Calculated properties

amorphous mixed oxide of indium, gallium and zinc in the atomic proportions 1:3:6, O atom (bonded to 1 Ga and 3 Zn; to 1 Ga and 2 Zn without the defect; 3.35 Å from the defect) at interstitial H (charge +1; as a hydroxyl; nearest metals Zn at 2.3 Å, Zn at 2.4 Å, Zn at 2.5 Å, Zn at 2.6 Å and In at 2.8 Å); HSE06 on r2SCAN geometries (remark: such values missed their lab check; a learned potential made the glass; includes a lasting rearrangement of the glass); quadrupole coupling C_Q of ¹⁷O 2.62 MHz
Ge at an interstitial site near the interface between HfO₂/SiO₂ and strained Si₀.₇₅Ge₀.₂₅(001) (in-plane lattice parameter of Si), 2.3 Å into the amorphous SiO2 from interface 4, the lower (001) face of Si0.75Ge0.25 against SiO2, bonded to 3 O at charge +2, bonded to 1 H + 1 O + 1 Si at charge 0, Fermi level at the VBM of Si0.75Ge0.25, against Ge; r2SCAN (remark: one site in one model; the defect moves or rebonds away from this site; not checked against measurements); formation energy (charge 0) 1.44 eV
splitting of surface-bound SiH₃CH₃ into adsorbed SiH₂CH₃ and one hydrogen adatom on the silicon-terminated (101̄2) face of NbSi₂ precovered with 16.3 fluorine atoms per square nanometer, slab cell with a surface area of 1.53 nm²; r2SCAN+rVV10//rev-vdW-DF2 (remark: the same calculation in rev-vdW-DF2 missed its lab check on clean surfaces' barriers; the surface itself rearranges; it may split as it lands; the layer has a lower arrangement that the search missed; the layer rearranges into a higher form than its reference, and a lower one may exist; may include a further rebuilding of the surface); activation barrier from the adsorbed reactant 1.57 eV
hafnium silicate (I4₁/amd), silicon-titanium pair (Si_Hf–Ti_Hf), charge +1, spin 1/2, about C1 symmetry, nucleus: Si with 4 O at 1.56 to 1.68 Å, 1.68 Å from the atom with the most spin; r2SCAN on HSE06 geometries; net spin on the atom (in its Voronoi cell) -0.014 electrons
hexagonal gallium nitride, zinc-vacancy pair (Zn_Ga–V_Ga), overall spin moment 3 μB when the defect charge is -1, 2 μB when it is -2; HSE06 (remark: the spin is unsure; the pair isn't bound at some charges); mass-weighted displacement ΔQ between the charge states (-1/-2) 1.69 amu^½ Å; largest displacement of an atom between the charge states (-1/-2) 0.12 Å
PtSSe(S-Pt-Se)/SnS₂ on sliding AbC AcB → AbC BaC, PtSSe on top and its atoms listed from the bottom, stacking order: bottom → top, anions: uppercase, in-plane lattices: strained to match; LDA (remark: not checked against measurements); lattice constant 3.607 Å; change in the electrostatic potential step (vacuum above minus below) -298.0 mV; switchable 2D polarization (half the magnitude of the change in the vertical dipole per area) 1.319 pC/m; sliding barrier (out of AbC BaC stacking) 28.10 meV per unit cell; sliding barrier per area (out of AbC BaC stacking) 2.493 meV/Å²; sliding barrier (out of AbC AcB stacking) 17.63 meV per unit cell
HfZrO4 (Pc), Ti on Hf's site next to interstitial H, polar orthorhombic phase, Hf and Zr in alternate (001) planes, charge -3, spin 1, about C1 symmetry, nucleus: Zr with 7 O at 2.07 to 2.34 Å, 3.4 Å from the atom with the most spin; PBEsol on HSE06 geometries (remark: hardly checked against measurements for such a metal; the isotropic part is numerically unsure by about 3 MHz; the isotropic part lacks core polarization); isotropic ⁹¹Zr hyperfine coupling a 3.80 MHz
gaseous WO2(OiPr)2, name: diisopropoxodioxotungsten; binary-encounter-Bethe (BEB) theory on G0W0 levels//ωB97X-D3(BJ) (remark: not checked against measurements); total electron-impact ionization cross section at 12 eV 0.364 Å²; total electron-impact ionization cross section at 15 eV 2.61 Å²; total electron-impact ionization cross section at 20 eV 8.54 Å²; total electron-impact ionization cross section at 30 eV 17.5 Å²; total electron-impact ionization cross section at 50 eV 25.5 Å²; total electron-impact ionization cross section at 70 eV 27.7 Å²